DFT results

According to r²SCAN, wurtzite ZnO co-doped with Li (16.7% of cation sites) and Sc (16.7% of cation sites) (σ = 0, single SQS configuration, Zn<sub>32</sub>Li<sub>8</sub>Sc<sub>8</sub>O<sub>48</sub>) (remark: not checked against measurements) has an electromechanical coupling kt² of 25.8 %. According to optB88-vdW//r2SCAN+rVV10, the reaction [C2H5O]* + MoF6 → F* + [C2H5O]MoF5 at a full inhibitor layer of ethanol (bound by EtOH + OH* → C2H5O* + H2O; 5.4 per nm²), less one molecule per cell, on amorphous Al<sub>2</sub>O<sub>3</sub> surface with an OH density of 7.2 nm⁻² (1.11 nm² surface unit cell) (remark: not checked against measurements; one patch of a glass that a learned potential made; the slab has a lower form) has a reaction energy (from the separated reactants to the adsorbed products) of -1.80 eV and a reaction energy (from the separated reactants to the separated products) of -0.76 eV. At the r2SCAN + Kubo-Greenwood on PBEsol geometries level, a random distribution of interstitial nitrogen in Ru (#194) (mean over directions with stationary atoms, 6.2 defects for every 100 sites of the host lattice) (remark: not checked against measurements) shows a residual resistivity of 32.3 μΩ cm and a residual resistivity per defect concentration of 5.2 μΩ cm per % of sites. According to r²SCAN, La,Al-codoped t-Hf<sub>0.5</sub>Zr<sub>0.5</sub>O<sub>2</sub> (P42/nmc) with 6.25% La and 6.25% Al on the cation sublattice and 3.12% of O sites vacant for charge compensation (σ = 0, single SQS configuration, Hf<sub>14</sub>Zr<sub>14</sub>La<sub>2</sub>Al<sub>2</sub>O<sub>62</sub>) (remark: the same calculation in r2SCAN+rVV10 missed its lab check; the tetragonal cell is distorted, and is tetragonal only on average) has a mean static permittivity (at fixed strain) of 30.4, a lowest principal static permittivity (at fixed strain) of 25.3, a middle principal static permittivity (at fixed strain) of 31.9 and a highest principal static permittivity (at fixed strain) of 34.0. At the r2SCAN+rVV10 level, Ta3 cluster adsorbed on clean MgO(100) (lowest-energy structure found, unreacted with the surface) (remark: this method missed its lab check) shows a binding energy per atom against isolated adatoms (positive if bound) of 2.41 eV, an energy to detach one atom as an isolated adatom of 3.44 eV, an energy per atom relative to the bulk metal of 3.95 eV and a binding energy per atom against free atoms (positive if bound) of 4.35 eV. According to LDA, P42/nmc-phase ZrO<sub>2</sub> (tetragonal) (-2% biaxial strain relative to the polar phase's (011) plane, lowest-energy orientation for this phase) (remark: not checked against measurements) has a mean optical permittivity of 5.60. At the rev-vdW-DF2 level, TaCl5 adsorbed on bare TiN(100) (coverage 0.86 per nm², intact) shows a shortest bond from adsorbate Ta to surface N of 2.14 Å. According to binary-encounter-Bethe (BEB) theory on Hartree-Fock orbitals with an ωB97M-V threshold, gaseous CF3OCHF2 (name: difluoromethyl trifluoromethyl ether) (remark: not checked against measurements) has an electron-impact ionization rate coefficient (Maxwellian electrons, kT = 2 eV) of 1.1e-17 m³/s, an electron-impact ionization rate coefficient (Maxwellian electrons, kT = 3 eV) of 2.1e-16 m³/s, an electron-impact ionization rate coefficient (Maxwellian electrons, kT = 5 eV) of 2.8e-15 m³/s and an electron-impact ionization rate coefficient (Maxwellian electrons, kT = 10 eV) of 2.8e-14 m³/s. According to r2SCAN + Boltzmann transport with a constant mean free path, YNi<sub>12</sub>B<sub>6</sub> (#166) (r²SCAN geometry) (remark: this method missed its lab check; the bands' parts of the mean Hall coefficient nearly cancel, so unequal scattering could change even its sign) has an ordinary weak-field Hall coefficient at 295 K (negative if electron-like) (field along a) of -1.07 ×10⁻¹⁰ m³/C, an ordinary weak-field Hall coefficient at 295 K (negative if electron-like) (field along c) of 1.28 ×10⁻¹⁰ m³/C and an ordinary weak-field Hall coefficient at 295 K (negative if electron-like) (averaged over directions) of -0.284 ×10⁻¹⁰ m³/C. According to r2SCAN with semicore states, an O atom (bonded to 1 In and 2 Ga at 1.83 to 2.29 Å) in low-density non-crystalline InGaZnO<sub>4</sub> (mass density 4.75 g/cm³) (defect-free, melt-quenched sample 8) (remark: such values missed their lab check; a learned potential made the glass) has a quadrupole coupling C_Q of ¹⁷O of -4.93 MHz. According to scalar-relativistic r2SCAN, the Sn–Bi pair (neutral atoms, isolated) (lowest electronic state found, interaction energy divided by the bare nuclear Coulomb repulsion) (remark: not checked against measurements) has a screening function (0.4 Å apart) of 0.0600, a screening function (0.45 Å apart) of 0.0475, a screening function (0.5 Å apart) of 0.0384, a screening function (0.6 Å apart) of 0.0261, a screening function (0.7 Å apart) of 0.0177 and a screening function (0.8 Å apart) of 0.0123. According to HSE06 ΔSCF on r2SCAN+rVV10 geometries, a surface Hf atom (bonded to 6 O, and to F of the adsorbate; 3.3 Å below the adsorbate-free surface's top heavy atom) beside intact adsorbed CHF3 on OH-terminated amorphous HfO<sub>2</sub> (6.7 OH nm⁻²) (coverage 0.84 × 10¹⁴ cm⁻²) (remark: its lab check passed, but had no case like this; one small patch, and a learned potential made the glass; less sure for a transition metal in a compound) has a core-level Hf 4f7/2 binding-energy shift (relative to the substrate's own line) of 0.33 eV. According to r2SCAN+rVV10, wurtzite AlN:Si with 6.25% cation-site substitution and 2.08% of cation sites vacant for charge compensation ((0001) thin film under -3% biaxial strain, one quasirandom Al<sub>44</sub>Si<sub>3</sub>N<sub>48</sub> supercell) (remark: not checked against measurements) has a static permittivity perpendicular to c (at fixed strain) of 7.54 and a static permittivity along c (at fixed strain) of 8.83. According to PBEsol + Boltzmann transport with a constant relaxation time, LiPd<sub>2</sub>Tl (#139) (r²SCAN geometry) (remark: the same calculation in r2SCAN missed its lab check on Hall coefficients for a constant mean free path; the mean Hall coefficient's sign depends on the scattering that is assumed; so anisotropic that a polycrystal's value can lie far from the mean) has an ordinary weak-field Hall coefficient at 295 K (negative if electron-like) (field along a) of -0.840 ×10⁻¹⁰ m³/C, an ordinary weak-field Hall coefficient at 295 K (negative if electron-like) (field along c) of 0.940 ×10⁻¹⁰ m³/C and an ordinary weak-field Hall coefficient at 295 K (negative if electron-like) (averaged over directions) of -0.246 ×10⁻¹⁰ m³/C. According to GGA-PBEsol, HfO<sub>2</sub> in the tetragonal P42/nmc phase with 6.25% aluminum and 6.25% tantalum substitution on the cation sublattice (σ = 0, single SQS configuration, Hf<sub>28</sub>Al<sub>2</sub>Ta<sub>2</sub>O<sub>64</sub>) (remark: the same calculation in r2SCAN+rVV10 missed its lab check; the tetragonal cell is distorted, and is tetragonal only on average) has a mean static permittivity (at fixed strain) of 24.1, a lowest principal static permittivity (at fixed strain) of 17.1, a middle principal static permittivity (at fixed strain) of 26.5 and a highest principal static permittivity (at fixed strain) of 28.6. At the HISS level, an interstitial O2 molecule in amorphous In-Ga-Zn oxide (In:Ga:Zn = 4:1:1) (at a site beside a void where it rests at charge 0 as a triplet O2 molecule, with O bonded to no metal, and O bonded to no metal) (remark: a learned potential made the glass; not checked against measurements, and a related check on crystals missed; one site in one model) shows an effective correlation energy U of -0.16 eV. According to harmonic transition-state theory on r2SCAN+rVV10//rev-vdW-DF2, the reaction TiCpCl3* + Si* → TiCpCl2* + SiCl* on Si-terminated C49-TiSi2(021) (axes a < c < b) (remark: the same calculation in rev-vdW-DF2 missed its lab check on barriers; a lower path, on which other bonds change too, may exist; the barrier may be too low, as DFT didn't follow the whole path) has a log10 of the forward rate constant in s⁻¹ (200 °C, per site at unit coverages) of 5.4, a log10 of the forward rate constant in s⁻¹ (300 °C, per site at unit coverages) of 6.4 and a log10 of the forward rate constant in s⁻¹ (400 °C, per site at unit coverages) of 7.2. At the PBEsol + Boltzmann transport with electron-phonon scattering level, HfIr3 (Pm-3m) (remark: the same calculation in r2SCAN missed its lab check on Hall coefficients for a constant mean free path) shows an ordinary weak-field Hall coefficient at 295 K (negative if electron-like) of 3.73 ×10⁻¹⁰ m³/C and a phonon-limited Hall mobility at 295 K of 35 cm²/(V s). According to r2SCAN on r2SCAN+rVV10 geometries, the reaction B-O + H2 → B-H + H-O of one molecule with one B-O bond in BPSG with an atomic ratio B:P:Si = 3:2:14 (modeled as Si<sub>28</sub>B<sub>6</sub>P<sub>4</sub>O<sub>75</sub>) (at the bond giving the lowest saddle point located) (remark: barely checked against measurements; the glass is a bond-switching model; probably about 0.2 eV too low, to judge by coupled cluster on molecules; the attacked bond doesn't fully break) has an activation barrier (from the molecule's lowest state beside the bond) of 0.71 eV. According to r2SCAN+rVV10, w-AlN:Sc with Sc at 33.3% of cation sites, filling adjacent (0001) cation layers successively (free of stress, Al<sub>32</sub>Sc<sub>16</sub>N<sub>48</sub> per cell, easiest unconstrained route found for 180° polarization switching in 48 formula units) (remark: not checked against measurements) has a switching barrier of 61.9 meV per formula unit. According to r2SCAN+rVV10, the band of the Si-H stretch of SiH bonded to two Cl and Si (one mode per cell) at the reacting site after the step SiH2Cl2(g) → SiHCl2* + H* (at the two atoms of one dimer (bare Si and bare Si)) on bare Si(001)-2×1 (2.4 nm² supercell) (remark: the product may have lower forms) has a harmonic wavenumber of 2206 cm-1, an anharmonic wavenumber (Morse estimate) of 2125 cm-1 and a harmonic wavenumber with D in place of H of 1587 cm-1. At the ωB97M-V//r2SCAN+rVV10 level, the reaction O-H* + O-SiH2(NHtBu)* → (O)2SiH2* + tBuNH2 (later ligand exchange; following O-H* + SiH2(NHtBu)2 → O-SiH2(NHtBu)* + tBuNH2; the grafted Si is bonded to one O of the surface) on amorphous SiO<sub>2</sub> surface with an OH density of 4.1 nm⁻² (surface cell area 1.45 nm²) (remark: not checked against measurements; one patch of a glass that a learned potential made) shows a reaction energy (to the separated products, at the best site found) of 0.28 eV. According to r2SCAN+rVV10//rev-vdW-DF2, the reaction AlI* + H* → Al* + HI* on Al/Ir-terminated IrAl(110) (remark: the same calculation in rev-vdW-DF2 missed its lab check; probably too high; only an estimate, as no saddle converged) has an activation barrier from the separately adsorbed reactants of 2.78 eV. At the GGA-PBEsol level, oxygen at the coincidence-lattice interface of rhodium (111) with the nitrogen-terminated (0001) face of WC-type TaN (Γ = 1/1.00 atoms/nm², 16:13 interface supercell, twisted by 13.9°, TaN lattice strained 1.5% and 1.5%) (remark: the same calculation in r2SCAN missed its lab check; an idealized interface, with no sites tried inside the TaN; the fracture surfaces are metastable) shows a Rice-Wang change in the work of separation per solute atom (negative if embrittling) (solute on the Rh fracture surface) of -2.27 eV. According to r2SCAN+rVV10, a vacuum-separated Hf<sub>0.5</sub>Zr<sub>0.5</sub>O<sub>2</sub> (001) slab containing 6 cation planes and constructed from the non-centrosymmetric orthorhombic structure (space group Pca2_1) (4 H<sub>2</sub>O adsorbed per side and 1 H⁺ moved to the negative side from the positive side for every 26 Å², alternately stacked Hf and Zr planes, polar direction parallel to c) (remark: not checked against measurements) has an effective coordination number in cation layer 1 (counted from the polarization's positive face) of 6.7, an effective coordination number in cation layer 2 (counted from the polarization's positive face) of 6.8, an effective coordination number in cation layer 3 (counted from the polarization's positive face) of 6.8, an effective coordination number in cation layer 4 (counted from the polarization's positive face) of 6.8, an effective coordination number in cation layer 5 (counted from the polarization's positive face) of 6.8 and an effective coordination number in cation layer 6 (counted from the polarization's positive face) of 6.8. At the HISS level, Al<sub>2</sub>O<sub>3</sub>/GaN(0001) interface with a nearby oxygen vacancy (4.7 Å inside the a-Al<sub>2</sub>O<sub>3</sub> layer, measured from interface 2 with the N-face (000-1) of GaN, site bonded to 3 Al atoms, with the Fermi level at the GaN VBM and the O<sub>2</sub> molecule as the chemical-potential reference) (remark: one site in one model; not checked against measurements) shows a formation energy (charge +1) of 3.07 eV and a formation energy (charge 0) of 6.55 eV. At the ωB97M-V//ωB97X-D3(BJ) level, the reaction C<sub>2</sub>F<sub>3</sub>⁺(g) → CF<sub>2</sub>C(g) + F⁺(g) (parent molecule: trifluorovinyl radical) (remark: not checked against measurements; a ground state's spin is unsure) shows a dissociation energy at 0 K of 11.97 eV. At the B2GP-PLYP-D3(BJ)//ωB97X-D3(BJ) level, gaseous IrF⁺ (quartet, cation of: iridium monofluoride) (remark: the doublet is spin-contaminated, so the true gap may differ much) shows an electronic energy of the doublet relative to the quartet of 0.46 eV. At the HSE06 ΔSCF on r2SCAN+rVV10 geometries level, the GaN(0001) surface with 3/4 of the topmost Ga atoms terminated by OH and the remaining 1/4 by H<sub>2</sub>O (remark: its lab check passed, but had no case like this; the slab has an unscreened polarization field; the surface is metastable, as it has a lower form) shows a core-level N 1s binding energy (interior line, about 6 Å deep, from the vacuum level, calibrated to one measured line) of 402.36 eV. At the r²SCAN level, an extra Na atom in silicon-rich hydrogenated amorphous silicon nitride (SiN:H) with 13% H (charge 0, mean over cells' lowest sites) (remark: not checked against measurements; the glass is a bond-switching model; charge or spin leaves the guest in some cells) shows a solution energy (against bulk Na) of -0.23 eV and a solution energy (against a free Na atom) of -1.30 eV. According to scalar-relativistic CCSD(T), the Ti–Mn pair (neutral atoms, isolated) (lowest-energy state found, zero impact parameter, as a function of c.m. collision energy) (remark: not checked against measurements) has a distance of closest approach (at 30 eV) of 1.092 Å, a distance of closest approach (at 100 eV) of 0.878 Å, a distance of closest approach (at 300 eV) of 0.689 Å, a distance of closest approach (at 1000 eV) of 0.505 Å and a distance of closest approach (at 3000 eV) of 0.3377 Å. According to r2SCAN on r2SCAN+rVV10 geometries, a surface Rh atom (bonded to 9 Rh, and to C of the adsorbate; 0.2 Å above the adsorbate-free surface's top heavy atom; one of 2 alike) beside intact adsorbed CoCp(CO)2 on bare Rh(111) (coverage 1.01 per nm²) (remark: at best metastable, as a reacted form is lower) has a Bader charge of Rh (ground state) of 0.01 e and a Bader charge of Rh (with the core hole, counting its charge) of -0.10 e.